First-principles data

crystal; symmetry; case; theory; remark; result
CaSb2O4; C2/m; -; AM05; doubtful: it includes the strain energy of another functional's geometry; E_form -1.82 eV atom⁻¹
B2AsP; P-4m2; 3 + 3 superlattice; MGGAC; -; "lowest photon energy hν with α ≥ 10 μm⁻¹ 4.145 eV; R(589 nm) 24.54 %; 589 nm refractive index 2.963; extinction coefficient at 589 nm 0.001; 193 nm refractive index 5.073; extinction coefficient at 193 nm 2.878"
CoPdSi2; Pmn21; 2 + 2 superlattice; HSE12; -; mean atomic volume 12.8 Å³ per atom
Co3Pt; P4/mmm; -; DFT-HSE06; doubtful: it includes the strain energy of another functional's geometry; E_form -0.16 eV atom⁻¹